## LiNbO2 [P63/mmc]
r²SCAN results
mean electron mass: 1.66 m_e

## tungsten arsenide WAs2 [C2/m], substitutional Fe on the W site, sublattice concentration 1/12
HSE03 results
density of states within about 0.4 eV of the Fermi level: 0.299 states/eV per atom

## WSnF5 [C2/c]
PET-MAD-S 1.6 (machine-learned potential) results
remark: without LO-TO splitting
top optical phonon: 535 cm-1

## intermetallic Nb2VPd9 [P4/mmm]
GGA-PBEsol results
density of states within about 0.4 eV of the Fermi level: 0.948 states/eV per atom
spin polarisation near the Fermi level: 48.01 %
largest spin moment on one atom: 2.126 μB

## iron rhodium silicide FeRh4Si2 [R-3m], (0001) face, 19.9 Å thick
GGA-PBEsol results
surface energy: 1.99 J/m2

## RhGa4 [P-421c], (101) surface, 7.9 Å film
LDA results
remark: doubtful: it includes the strain energy of another functional's geometry
surface energy: 0.67 J/m2

## tantalum tin oxide Ta2SnO6 [C2/m]
GGA-PBEsol results
mean electron mass: 0.91 m_e

## Sn5GeSe6 [C2/m], neutral Sn-on-Se antisite (site 1 of 2), supercell size: 36 atoms
r²SCAN results
remark: doubtful: the cell's symmetry or starting geometry may have kept it from a lower structure
mean outward shift of the defect site's first shell of neighbours: -0.012 Å
largest shift of a host atom: 0.282 Å

## intermetallic Hf2PtAu, film, in (001) orientation,, with a thickness of about 13 Å, orientation given in the ordered crystal's own axes
HSE06 results
calculated band gap: 0.00 eV

## In4GaP2As3 [C2]
HSE06 results
calculated band gap: 0.92 eV

## gallium aluminum nitride Ga3Al4N7 [R-3m], substitutional Zn on the Al site (site 2 of 2), 6.25% Zn doping
GGA-PBEsol results
remark: doubtful
net spin moment of the cell: 0.375 μB
largest spin moment on one atom: 0.061 μB

## cesium tin antimonide CsSnSb [P6_3mc]
PET-OMat-S (machine-learned potential) results
energy of formation: -0.35 eV/atom